DFT results

| Compound | Case | Theory | Remark | φ<sub>Bn</sub> at the interface where P points from the electrode into the film [eV] | Electron injection barrier at the electrode to which the polarization points [eV] | Hole Schottky barrier height with polarization pointing away from the interface [eV] | Φ<sub>p</sub> (P pointing toward the interface) [eV] |
|---|---|---|---|---|---|---|---|
| (0001)-oriented wurtzite-type AlN between Ru(0001) electrodes at zero bias | 8 cation planes thick, hcp Ru strained to fit the film, abrupt single-domain model, with 1/3 H added for each outermost cation at its top interface, polarized toward the top interface | HSE06 band edges on the r2SCAN+rVV10 line-up | this method missed its lab check | 3.09 | 3.20 | 2.58 | 2.47 |